Computed values

Crystal  Symmetry  Case  Functional  Remark  Result
Ni4PtCoFe4  No. 6  +4.5% (001) biaxial strain, out-of-plane dimension fixed  MACE-MPA-0 (machine-learned potential)  -  elastic strain energy 57.36 meV/atom; mean in-plane stress (negative in compression) 15.22 GPa
ordered Al0.5Ga0.5N  No. 156  under uniaxial strain of -1% in the [1-100] direction  SevenNet-0 (machine-learned potential)  -  elastic strain energy 0.923 meV/atom; tension-positive uniaxial stress -2.638 GPa
Al4PSbAs2  No. 82  biaxial ε∥ = +1.6%, (110) plane  GFN1-xTB (tight binding)  -  elastic strain energy 4.397 meV/atom; mean in-plane stress (negative in compression) 1.948 GPa
NiCoB2  No. 11  under uniaxial strain of -1.6% in the [001] direction  DFT-PBEsol  -  elastic strain energy 2.162 meV/atom; tension-positive uniaxial stress -5.651 GPa
GaP  -  biaxial ε∥ = +1.6%, (001) plane  GFN1-xTB (tight binding)  -  elastic strain energy 3.671 meV/atom; mean in-plane stress (negative in compression) 1.610 GPa
ordered Sc0.5Al0.5N  No. 166  biaxial ε∥ = -1%, (10-10) plane  DFT-PBE  doubtful: it includes the strain energy of another functional's geometry  elastic strain energy 9.144 meV/atom
MgZnO2  P3m1  -1% biaxial strain in the (0001) plane  rigid-ion Morse (force field)  -  elastic strain energy 1.234 meV/atom; mean in-plane stress (negative in compression) -1.690 GPa
HgCd2Te3  No. 119  -2.4% (001) biaxial strain, out-of-plane dimension fixed  DFT-r2SCAN  -  elastic strain energy 12.44 meV/atom; mean in-plane stress (negative in compression) -2.338 GPa
TaCsS3  No. 186  biaxial ε∥ = -1%, (0001) plane  PET-OMat-S (machine-learned potential)  -  elastic strain energy 0.553 meV/atom; mean in-plane stress (negative in compression) -0.299 GPa
AlGa2N3  No. 146  biaxial ε∥ = +1.2%, (0001) plane  PET-OMat-S (machine-learned potential)  -  elastic strain energy 4.288 meV/atom; mean in-plane stress (negative in compression) 4.873 GPa
GeSi2O6  No. 21  under uniaxial strain of +1.6% in the [001] direction  PET-OMat-S (machine-learned potential)  -  elastic strain energy 0.988 meV/atom; tension-positive uniaxial stress 1.332 GPa
anatase TiO2  No. 141  +1% (110) biaxial strain, out-of-plane dimension fixed  Buckingham (force field)  -  elastic strain energy 2.515 meV/atom; mean in-plane stress (negative in compression) 3.480 GPa